First-principles data

| crystal | space group | functional | ΔH_f [eV/atom] |
|---|---|---|---|
| YSc2O4 | Pnma | DFT-r2SCAN | -3.6 |